Computed values

Crystal & Symmetry & Functional & Remark & Enthalpy of mixing ΔH$_{mix}$ from the I4/mcm end members SrTiO$_3$ and BaTiO$_3$ [meV/atom] \\
\hline
BaSrTi2O6 & Fm-3m & DFT-PBEsol & doubtful: the cell and its end members may not have kept one structure & 7.929 \\